Simulation summary

When the (010) surface of MoCr (Cmmm) (8.5 Å film) is calculated with DFT (LDA), the density of states within about 0.2 eV of the Fermi energy is 1.081 states/eV per atom.